crystal; case; functional; remark; adsorption energy difference from the bare surface (positive if weaker) [eV]
SiHCl3 adsorbed on Br-precovered (7.4 nm⁻²) Si-terminated Mo3Si(110); 1.35 nm² cell; rev-vdW-DF2; "this method missed its lab check on clean surfaces; it binds differently on the clean surface"; 0.17
HCO* on Rh(211) with C5H5 preadsorbed at 1.7 nm⁻²; 1.78 nm² cell; r2SCAN+rVV10//rev-vdW-DF2; "the same calculation in rev-vdW-DF2 missed its lab check on clean surfaces; the search may have missed a lower arrangement of the layer; the slab's lower magnetic state isn't used; the clean surface's cell may differ in width"; 0.13